Calculated properties

[TM] ReO3-type CaF6Zr: E_form = -3.86 eV/atom
[PBEsol+D3(BJ)] As2CaO8Sn (C2/m) (remark: doubtful: it includes the strain energy of another functional's geometry): E_form = -1.75 eV/atom
[r2SCAN meta-GGA] Cs2NiBr5 (I4mm): E_form = -1.40 eV/atom
[MS2] ZrTa2Ga4 (I4/mmm): E_form = -0.44 eV/atom
[WC] AlAs2Ga2P (P3m1) (remark: doubtful: it includes the strain energy of another functional's geometry): E_form = -0.39 eV/atom
[HSE06 hybrid DFT] AsLiSr (P63/mmc) (remark: doubtful: it includes the strain energy of another functional's geometry): E_form = -1.16 eV/atom
[HSE06 hybrid DFT] BiScS3 (P21/m) (remark: doubtful: it includes the strain energy of another functional's geometry): E_form = -1.26 eV/atom
[HSE06 hybrid DFT] B3CLu2 (Imm2): E_form = -0.59 eV/atom